First-principles data

Compound & Space group & Case & Functional & Remark & Result \\
\hline
monoclinic ZrO2 & P21/c & Cl on O's site next to a vacancy of O, charge 0, spin 1/2, on the O site with 3 Zr at a mean 2.09 Å and the O site with 3 Zr at a mean 2.09 Å, about C1 symmetry, nucleus: Zr with 6 O at 2.03 to 2.32 Å and 1 Cl at 2.47 Å, 4.59 Å from the atom with the most spin & HSE06 & hardly checked against measurements for such a metal; the orbital term is left out, and may be large; the isotropic part lacks core polarization & axial hyperfine parameter b of ⁹¹Zr (defined by A∥ = a + 2b) -0.69 MHz \\
Si0.5Ge0.5(100)-(2×1), with one H on each dimer atom & - & Al atom (in AlCl2; bonded to 2 Cl, and to Si of the surface) of the adsorbed product of the step Si-H* + AlCl3 → Si-AlCl2* + HCl, coverage 0.82 per nm² & HSE06 ΔSCF on r2SCAN+rVV10 geometries & not checked against measurements; one random arrangement of the alloy; the product may have lower forms & Al 2p3/2 BE shift from Al with 3 bonded Cl neighbors in AlCl₃ vapor -3.29 eV \\
4H-SiC & - & Ti–Cl defect pair (Ti_Si–Cl_C), 4H polytype, charge +1, spin 1, on the quasi-cubic site of C and the quasi-cubic site of Si, about Cs symmetry, nucleus: Cl with 3 Si at 2.24 to 2.57 Å and 1 Ti at 2.41 Å, part of the defect, 2.41 Å from the atom with the most spin & PBEsol on HSE06 geometries & the ground state is unsure & ³⁵Cl nuclear quadrupole coupling constant e²qQ/h 14.2 MHz; atomic spin population (Voronoi partitioning) 0.062 electrons \\
amorphous Ga-Zn oxide (Ga:Zn = 2:1) & - & O atom (bonded to 1 Ga and 2 Zn; 2.85 Å from the defect) at interstitial H (charge -1; as H on metal; nearest metals Zn at 1.7 Å, Zn at 1.7 Å, Ga at 2.5 Å, Ga at 3.1 Å and Ga at 3.3 Å) & HSE06 on r2SCAN geometries & such values missed their lab check; a learned potential made the glass; usually not the lowest form at this charge; includes a lasting rearrangement of the glass & nuclear quadrupole coupling constant C_Q of ¹⁷O 5.15 MHz \\
distorted form of the adsorbate-free c-TaN(100) surface & - & C atom (bonded to 3 H and N; one of 4 alike) of intact adsorbed Hf(NEtMe)4, surface coverage 0.65 nm⁻² & PBEsol ΔSCF on r2SCAN+rVV10 geometries & its lab check passed, but had no case like this; the thin slab distorts; the surface is metastable, as it has a lower form; the slab is probably too thin, so it may be 0.4 eV off; the hole is probably overscreened in this small cell & C 1s BE (vs. E_F, one-point calibration to experiment) 286.05 eV \\
SiH3 adsorbed on Si-terminated MnP-type RhSi(011) (axes b < a < c) precovered with 4.4 CH2CHCH2 per nm² & - & 1.58 nm² cell & r2SCAN+rVV10//rev-vdW-DF2 & the same calculation in rev-vdW-DF2 missed its lab check on clean surfaces & ΔE_form (ref. SiH₄(g) and H₂(g)) -0.95 eV \\
H/Si(100)-(2×1) at 1 ML coverage (one H on each dimerized Si) & - & band of the rock of CH3 bonded to Al (the higher in wavenumber of 2 such; one mode per cell) at the reacting site after the step Si-H* + AlMe3 → Si-AlMe2* + CH4, 1.2 nm² supercell & PBEsol & the product may have lower forms & harmonic vibrational wavenumber ν̃ 706 1/cm \\
clean Mo(110) & - & band of the up-and-down vibration of H bonded to three Mo (mixed with the in-plane vibration of H bonded to three Mo; one mode per cell) at the reacting site before the step F* + H* → HF (earlier: HF dissociates at a bond to H), 1.1 nm² supercell & rev-vdW-DF2 & not checked against measurements & absolute IR intensity A per cell (E-field perpendicular to the surface) 0.6 km/mol \\
HfZrO4 & Pc & F on O's site next to interstitial H, on the O site with 1 Hf + 2 Zr neighbours at a mean 2.11 Å, net spin 1 μB at charge +1 and 0 μB at charge 0, in a metastable form at charge +1 & HSE06 & one charge is never the lowest (negative U); the host also self-traps holes; such barriers missed their lab check, and real ones can be far lower & classical hole-capture energy barrier from the crossing of the configuration-coordinate curves, initial charge 0 0.04 eV; ΔE_b for h⁺ capture (Marcus), initial charge state 0 0.01 eV \\
hydroxylated hexagonal La2O3(0001), with 10.0 OH per nm² & - & Cl atom (bonded to La of the surface; accepting 4 H bonds from O; one of 2 alike) of reacted SiH2Cl2 (split into SiH2 (on O) and 2 × Cl (on La)), coverage 0.83 per nm² & HSE06 ΔSCF on r2SCAN+rVV10 geometries & not checked against measurements; one of several forms of this termination; the surface is metastable, as it has a lower form; other products may be lower; a little less sure, as it converged slowly & E_B(Cl 2p3/2) − E_B(Cl 2p3/2, Cl bonded to Si in SiH₂Cl₂ gas) -4.63 eV \\
amorphous SiO₂ surface with an OH density of 4.1 nm⁻² & - & reaction O-H* + O-TiBr3* → (O)2TiBr2* + HBr (later ligand exchange; following O-H* + TiBr4 → O-TiBr3* + HBr; the grafted Ti is bonded to one O and one OH of the surface), surface cell area 1.45 nm² & ωB97M-V//r2SCAN+rVV10 with a CCSD(T) cluster correction & r2SCAN+rVV10 missed its lab check on barriers; one patch of a glass that a learned potential made & forward reaction barrier, E_a,fwd 0.71 eV; barrier for the back reaction of the adsorbed products 0.53 eV \\
h-BN & P6₃/mmc & C–C defect pair (C_N–C_N), at the measured lattice, charge +1, spin 1/2, about C2v symmetry, nucleus: C with 3 B at 1.51 to 1.54 Å, part of the defect and with the most spin, mean of 2 alike & DD-PBE0 on HSE06 geometries & - & isotropic ¹³C hyperfine coupling constant 13.3 MHz; ¹³C anisotropic hyperfine parameter b (A∥ = a + 2b) 24.1 MHz; atomic spin population (Voronoi partitioning) 0.277 electrons \\
3-atom niobium nucleus on the clean InP(110) surface & - & energetically lowest form found, including reactive binding to the surface & r2SCAN+rVV10 & this method missed its lab check; an atom lies within the surface; it reacts with the surface, and a lower structure may well be missing & formation energy per atom relative to the bulk metal 0.69 eV; E_b = (E_slab + n E_atom − E_cluster/slab)/n 6.06 eV \\
a-InGaZnO (In:Ga:Zn = 1:3:6) & - & Zn atom (with a share of the trapped electrons; neighbours O at 1.94, 1.96 and 2.09 Å; nearest metal Ga at 2.43 Å; 4.21 Å from the defect) at interstitial H (charge -1; as a hydroxyl; nearest metals Ga at 2.5 Å, Zn at 2.5 Å, In at 3.0 Å, In at 3.0 Å and Ga at 3.0 Å) & HSE06 on r2SCAN geometries & such values missed their lab check; a learned potential made the glass; it may ionize in a larger cell; metals trap two of the electrons, and in HSE06 such forms are almost never as stable as charge +1 & QCC C_Q for Zn-67 -16.2 MHz; η (EFG) 0.78 \\
AlNb₃ & Pm3̄n & isolated 1.5 nm thick (100) slab, 11-atomic-layer film at 300 K, mixed Al–Nb termination at each surface, current flow along the less conducting <100> direction in the film plane & PBEsol on rescaled r2SCAN geometries & not checked against measurements; functionals differ widely on its moments & ballistic conductance per unit width at E − E_F = -0.2 eV 8.09 G₀/nm; ballistic conductance per unit width at E − E_F = -0.1 eV 7.65 G₀/nm; ballistic conductance per unit width at E − E_F = +0.1 eV 6.95 G₀/nm; ballistic conductance per unit width at E − E_F = +0.2 eV 7.13 G₀/nm \\
non-crystalline In-Zn oxide of metal composition In:Zn = 1:3 & - & In atom (bonded to 5 O and 1 H; to 6 O without the defect; 2.34 Å from the defect) at an O vacancy holding one H (charge +1; as H on metal; the missing O was bonded to 1 In and 3 Zn; nearest metals Zn at 1.8 Å, Zn at 2.0 Å, In at 2.4 Å, Zn at 2.5 Å and Zn at 3.0 Å) & LAK on r2SCAN geometries & such values missed their lab check, which had only other elements; a learned potential made the glass & ¹¹⁵In quadrupolar coupling constant C_Q 182 MHz \\
(110) surface of tantalum carrying 0.8 Cl per nm² on the terrace & - & etch step *TaOCl2 + *Cl → TaOCl3(g) (the Ta is an adatom, and takes Cl from the terrace), surface unit cell of 1.23 nm² & rev-vdW-DF2//r2SCAN+rVV10 & not checked against measurements & energy change of reaction through to fully separated products 4.57 eV; energy change of the surface reaction up to the adsorbed products, without desorption 0.53 eV; product desorption energy 4.04 eV; reaction energy, final state the adsorbed product in its most stable form found 0.33 eV; desorption energy of the gaseous product relative to its most stable adsorbed state found 4.24 eV \\
gas-phase reaction Sn(CH₃)₄ + CH₃CH₂OH → Sn(CH₃CH₂O)(CH₃)₃ + CH₄ & - & - & transition-state theory with Eckart tunneling on PBE0-D3(BJ)//ωB97X-D3(BJ) & the same calculation in ωB97M-V missed its lab check on rates & log10 rate constant (cm3 molecule-1 s-1, 100 °C, high-P limit) -31.6; log10 rate constant (cm3 molecule-1 s-1, 200 °C, high-P limit) -28.0; log10 rate constant (cm3 molecule-1 s-1, 300 °C, high-P limit) -25.6; log10 rate constant (cm3 molecule-1 s-1, 400 °C, high-P limit) -23.8 \\
HBr-mediated Cd–Te bond scission in the CdTe model cluster Cd(OH)(H₂O)₂-TeH in water & - & 1 M pre-complexed etchant, +3 explicit H2O, new metal-ligand bond forms first & LC-ωPBE-D3(BJ)/SMD//B3LYP-D4 & this method missed its lab check; the metal has fewer neighbors than in many solids, so may react far more easily than its film; the metal may hold too few waters; ωB97M-V's barriers on metals are below measured ones & largest free energy barrier at 25 °C measured from the reactants or any preceding minimum 50.2 kJ/mol; decadic logarithm of the Eyring–Polanyi rate per bond in s⁻¹ at 25 °C with the pre-formed etchant complex at 1 mol dm⁻³ 4.0 \\
pristine AlN(101̄0) & - & ordered monolayer of the phosphonic acid C18H39O3P (R-PO(OH)2 → RPO3H* + H*, R = octadecyl, H* on a surface anion), Γ = 3.24 molecules nm⁻², 1/cell & rev-vdW-DF2 & not checked against measurements; protons moved, so the layer isn't quite the equation's product & monolayer formation energy per molecule from the uncoated substrate and the vapor (negative values favorable) -7.87 eV; grafting energy per unit area from the vapour onto the ungrafted surface (negative = favourable) -25.5 eV/nm² \\
O vacancy with Mg in place of Hf beside it near the interface of monoclinic HfO2(001) on amorphous SiO2 & - & located in the monoclinic-phase HfO₂, 0.2 Å off interface #1 & HSE06 & one site in one model; a metastable level; this method missed its lab check & trap energy above the monoclinic HfO₂ valence band, -1/-2 transition 3.80 eV \\
elementary step CH₃CH(CH₃)OH* → CH₃CH(CH₂)OH* + H* on Ru(0001) precovered with 1.9 cyclopentadienyl groups per nm² & - & 1.59 nm² surface supercell & harmonic transition-state theory on optB88-vdW//rev-vdW-DF2 & the same calculation in rev-vdW-DF2 missed its lab check on clean surfaces' barriers; any barrier to entering the layer is left out; may be too fast, as any rise to the separated fragments isn't counted & log10 of the reactive uptake coefficient at 300 °C, excluding site blocking by the layer -4.0 \\
vitreous La₂Si₂O₇ & - & reaction Si-O + H2 → Si-H + H-O of one molecule with one Si-O bond, minimum encountered when sampling such bonds & PBE0-D3(BJ) on r2SCAN+rVV10 geometries & the same calculation in r2SCAN+rVV10 missed its lab check on reaction energies; a learned potential made the glass; the search is unsure in glasses with a metal & ΔE_rxn (vs. free molecule + empty glass, negative = favourable) 0.38 eV \\
Sr+Nb co-substituted ZrO₂ with the tetragonal P42/nmc structure (cation-site fractions: 3.12% Sr, 6.25% Nb) & - & σ = 0, single SQS configuration, Zr₂₉Nb₂SrO₆₄ & r2SCAN+rVV10 & - & Bader charge of Nb (average) 2.83 e; Bader charge of Zr (average) 2.70 e; Bader charge of Sr (average) 1.59 e; Bader charge of O (average) -1.34 e \\